DFT results

formula	symmetry	system	method	remark	result
TiGeO4	Cm	neutral hydrogen at an interstitial site (H_i), simulation box of 36 atoms	PBEsol	-	total magnetization of the cell 1 Bohr magnetons; largest single-site spin moment (m_max) 0.145 Bohr magnetons
cadmium boride (CdB2)	P6/mmm	-	BLYP	-	density of states within about 0.4 eV of the Fermi energy 0.238 states/eV per atom
CoAl5	P-3m1	(10-10) surface, 7.3 Å film	PBEsol	-	WF 4.3 eV
Mg4PdAu2 intermetallic	-	(0001)-oriented slab, with a thickness of about 15 Å, orientation given in the ordered crystal's own axes	r²SCAN	-	density of states within about 0.2 eV of the Fermi energy 0.354 states/eV per atom
platinum vanadium telluride (PtV2Te6)	-	arsenic substitutional on tellurium (As_Te) (next to 1 Pt and 2 V) in a sheet, 1 out of 18	HSE06	doubtful	total magnetization of the cell 9.017 Bohr magnetons
titanium tantalum niobium carbide (Ti2Ta2Nb2C3)	C2/m	-	PET-MAD-S 1.6 (machine-learned potential)	doubtful: it relaxed to a cell whose proportions differ from the given one's by over 8%	G_Hill 91.74 GPa; E_Hill 238.7 GPa; polycrystalline Poisson's ratio ν (Hill average) 0.301; polycrystalline P-wave velocity 5.928 km/s; shear sound speed (polycrystalline) 3.164 km/s; θD from elastic constants 440.0 K
manganese silicide (Mn3Si)	Fm-3m	lithium substitutional on silicon (LiSi), 1 out of 8	PBEsol	doubtful	density of states within about 0.4 eV of the Fermi energy 0.957 states/eV per atom; spin polarization around the Fermi energy 68.16 %; total magnetization of the cell 5.378 Bohr magnetons; largest single-site spin moment (m_max) 2.348 Bohr magnetons
silver zinc telluride (AgZnTe2)	I-42d	-	PBEsol	-	mean atomic volume 29 Å3/atom
ZrCuGe	Pnma	(001) surface, 7.3 Å film	r²SCAN	-	surface energy σ 2.1 J/m2
Ca4Zn3Sn	R-3m	-	r²SCAN	-	a 5.227 Å; lattice constant c 25.80 Å; D_calc 3.878 g/cm³; ⟨dNN⟩ 3.134 Å; minimum interatomic distance 3.087 Å
YSeF	P4/nmm	(100) face, slab thickness = 11.5 Å	PBEsol	-	CBM depth below vacuum 3.8 eV
Co19PdB8P4	C2/m	-	r2SCAN+rVV10	-	density of states within about 0.4 eV of the Fermi energy 0.550 states/eV per atom; spin polarization around the Fermi energy -37.54 %; largest single-site spin moment (m_max) 1.345 Bohr magnetons
lithium lutetium sulfide (LiLuS2)	I4_1/amd	(001) face, slab thickness = 8.1 Å	N12	-	theoretical smallest valence-to-conduction band gap at the same k-point 2.375 eV
Sn2Hf3Se5Te5	P1	neutral interstitial tellurium (Te_i), simulation box of 30 atoms	HSE06+D3(BJ)	-	density of states within about 0.4 eV of the Fermi energy 0.208 states/eV per atom
rock-salt ScSe	-	(110) face, slab thickness = 3.8 Å	BEEF-vdW	doubtful: it includes the strain energy of another functional's geometry	surface energy σ 0.8 J/m2
hafnium tin antimonide (Hf5SnSb2)	C2/c	germanium substitutional on tin (GeSn), 1 out of 4	HSE06	-	energy of substitution -0.8 eV
lithium strontium ruthenium oxide (LiSr3Ru2O9)	P-3	neutral strontium vacancy (VSr) (site 1 of 2), pure-element reservoirs, 45-atom supercell	MACE-MPA-0 (machine-learned potential)	-	formation energy E_f 6.9 eV
RuRh2Co intermetallic	R-3m	(11-20) face, slab thickness = 5.3 Å	PBEsol	-	net spin moment 0.5 Bohr magnetons per atom
MnPd4 intermetallic	I4/m	(110) face, slab thickness = 12.9 Å	HSE06	not the ground state	density of states within about 0.2 eV of the Fermi energy 0.423 states/eV per atom; spin polarization around the Fermi energy -50.13 %; largest single-site spin moment (m_max) 4.489 Bohr magnetons
RuSrTeO6	P312	-	WC	-	largest single-site spin moment (m_max) 1.371 Bohr magnetons
beta-CuPd	-	germanium substitutional on copper (GeCu), 1 out of 16	r2SCAN+SOC	-	energy of substitution -1.9 eV
Hg4Ag2Pd3	Fmm2	-	MACE-MPA-0 (machine-learned potential)	-	mean atomic volume 19 Å3/atom
V15Al	Pm-3m	neutral V vacancy (site 1 of 4), 32-atom cell, Al-rich	PET-OMAD-S (machine-learned potential)	-	formation energy E_f 2.3 eV
Rh3Ni7 intermetallic	C2/m	(100) face, slab thickness = 12.7 Å	PBEsol	-	density of states within about 0.2 eV of the Fermi energy 1.745 states/eV per atom; spin polarization around the Fermi energy -40.45 %; largest single-site spin moment (m_max) 0.869 Bohr magnetons